Formula & Space group & Case & Functional & Mean bond length d_S–Si from the defect S to its 3 nearest Si atoms (64-atom host supercell, 1×1×1 k-mesh) [Å] \\
\hline
diamond cubic Si & Fd-3m & S on Si's site next to Te on Si's site, charge +1, nearly C3v symmetry & PBEsol at r²SCAN's lattice & 2.298 \\